DFT results

Q: What does PBE give for AlTiO3 (#156)?
A: The calculated energy band gap is 0.00 eV.

Task: estimate the LDA result for HfSnS4 (#12) (-2.4% uniaxial strain parallel to [001]).
Answer: calculated energy band gap 0.00 eV

Task: estimate the GW (G₀W₀@PBE) result for ZrTiCo2Bi2 (P-4m2).
Answer: calculated energy band gap 0.94 eV

Q: What does r²SCAN give for HfZrTi2O8 (#47) ((001) plane strained biaxially by -2%)?
A: The calculated energy band gap is 2.34 eV.

Q: What does r²SCAN give for HfTi3Si4 (#6) (+2.4% uniaxial strain parallel to [001])?
A: The calculated energy band gap is 0.00 eV.

Q: What does AM05 give for IrIn (#221) (+3% biaxial strain parallel to (001), zero out-of-plane strain)?
A: The calculated energy band gap is 0.00 eV.

Q: What does GW (G₀W₀@PBE) give for Na2TaNbO6 (#225)?
A: The calculated energy band gap is 2.86 eV.

Q: What does PBE0 give for LiAlBr4 (#65)?
A: The calculated energy band gap is 4.31 eV.

Q: What does PBE0@PBE give for a nanosheet of WSe2?
A: The calculated energy band gap is 2.92 eV.

Task: estimate the PBEsol result for YInSc5N7 (#8).
Answer: calculated energy band gap 0.37 eV

Q: What does r²SCAN give for SiGe (P21)?
A: The calculated energy band gap is 0.67 eV.
Experiment gives Si0.5Ge0.5 (alloy, amorphous) an optical gap of 1.43 eV (film, hydrogenated a-Si,Ge:H, about 50 at.% Ge, magnetron sputtered, Tauc plot).

Q: What does HSE06 give for a sheet of CuI?
A: The calculated energy band gap is 3.38 eV.

Task: estimate the WC result for ThSi (#194) (NiAs-type before relaxation).
Answer: calculated energy band gap 0.00 eV

Q: What does r²SCAN give for Nb2TiC3 (#164)?
A: The calculated energy band gap is 0.00 eV.

Q: What does MS2 give for cubic perovskite PbTiO3?
A: The calculated energy band gap is 1.85 eV.

Task: estimate the r2SCANh result for rhombohedral BaTiO3 ((0001) plane strained biaxially by +2.4%).
Answer: calculated energy band gap 3.87 eV
Measurements on unstrained BaTiO3 (P4mm) find a band gap of 3.1 eV (single crystal).